* InGaZnO4 (amorphous, low density, 4.75 g/cm³), O atom (bonded to 2 Ga and 1 Zn at 1.88 to 1.97 Å), defect-free, quenched sample 4: r2SCAN with semicore states (remark: such values missed their lab check; a learned potential made the glass) ¹⁷O C_Q 4.21 MHz